At the HSEsol level, Ca<sub>2</sub>AgGa (P4/mmm) shows a density of states within about 0.2 eV of the Fermi level of 0.491 states/eV per atom. According to LDA, MoAs (P4/nmm) has a resistivity times mean free path, ρλ (in the basal plane) of 8.656 10⁻¹⁶ Ω m² and a resistivity times mean free path, ρλ (along c) of 11.29 10⁻¹⁶ Ω m². At the HSE06 level, Ba<sub>2</sub>Ag<sub>2</sub>Se<sub>3</sub> (C2/m) shows a lattice constant a of 16.42 Å, a lattice constant b of 4.425 Å, a lattice constant c of 13.06 Å, a density of 6.006 g/cm³, a mean distance to the nearest neighbour of 2.890 Å and a β of the conventional cell of 122.1 °. At the PBEsol level, Zn2Sb2O7 (C2/m) (remark: without LO-TO splitting) shows a top optical phonon of 893 cm⁻¹. At the WC level, K2SCl6 (Fm-3m) shows a mean electron mass of 0.49 electron masses. At the HSE06 level, AgGa<sub>2</sub>BiSe<sub>2</sub> (I-4m2) shows a density of states within about 0.2 eV of the Fermi level of 0.044 states/eV per atom. According to HSE06, AgAl<sub>2</sub>S<sub>3</sub>I (Cm) has an energy of formation of -1.0 eV per atom. At the r2SCAN level, YB<sub>2</sub>C<sub>2</sub> (I4/mcm) (remark: without LO-TO splitting) shows a top optical phonon of 1360 cm⁻¹. At the vdW-DF-C09 level, La2CuPtAu2Ge4 (C222) (remark: doubtful: it includes the strain energy of another functional's geometry) shows an energy of formation of -0.6 eV per atom. According to HSE06, In2TaAsO8 (Cmmm) (remark: doubtful) has a mean electron mass of 0.45 electron masses. According to PBEsol, La<sub>2</sub>Ni<sub>2</sub>Ga (Immm) (remark: without LO-TO splitting) has a top optical phonon of 190 cm⁻¹. At the N12 level, CdV4GaC2 (P-6m2) shows an energy of formation of -0.5 eV per atom. At the HISS level, L10 NiPd (P4/mmm) (remark: doubtful: it relaxed to a cell whose proportions differ from the given one's by over 8%) shows a density of states within about 0.2 eV of the Fermi level of 0.342 states/eV per atom, a spin polarisation near the Fermi level of -51.53 % and a largest spin moment on one atom of 1.496 μB. At the r2SCAN level, SrMg<sub>4</sub>Sc (F-43m) (+1.6% [110] uniaxial strain) shows a volume of 27 Å³ per atom. According to r2SCAN, BaYCuSe3 (Cmcm) (-3% biaxial strain in the (001) plane) has a lattice constant a of 4.043 Å, a lattice constant b of 13.60 Å, a lattice constant c of 10.82 Å, a density of 5.879 g/cm³, a mean distance to the nearest neighbour of 2.641 Å and a shortest distance from Se to its first shell of neighbours of 2.454 Å. According to r2SCAN, HfNb<sub>2</sub> (P-62m) has a density of states within about 0.2 eV of the Fermi level of 1.388 states/eV per atom. According to GW (G0W0@PBEsol), Zn<sub>5</sub>S<sub>2</sub>SeTe<sub>2</sub> (R3m) has a calculated band gap of 1.2 eV. At the LDA level, HfRh<sub>2</sub>Fe (P4/mmm) (remark: not the ground state; doubtful: it relaxed to a cell whose proportions differ from the given one's by over 8%) shows an energy of formation of -0.5 eV per atom. According to r²SCAN+D3(BJ)+SOC, HfPtZn (Cmcm) has an energy of formation of -0.9 eV per atom. At the WC level, Cd<sub>5</sub>STe<sub>3</sub>Se (P1) (remark: doubtful: it includes the strain energy of another functional's geometry) shows an energy of formation of -0.4 eV per atom. At the PBEsol level, CrFe<sub>2</sub>Ir<sub>9</sub> (P-3m1) shows a volume of 13 Å³ per atom. According to r2SCAN, CaLaPd2As2 (P-3m1) (+3.6% uniaxial strain along [11-20], other dimensions held) has a mean distance to the nearest neighbour of 2.744 Å, a shortest distance from As to its first shell of neighbours of 2.527 Å and a longest distance from As to its first shell of neighbours of 2.542 Å. At the PET-MAD-S 1.6 (machine-learned potential) level, CaYAuTe<sub>3</sub> (Cmcm) shows a volume of 29 Å³ per atom. At the HSE06+D3(BJ) level, AsSeI (P2<sub>1</sub>/m) shows a mean electron mass of 0.21 electron masses.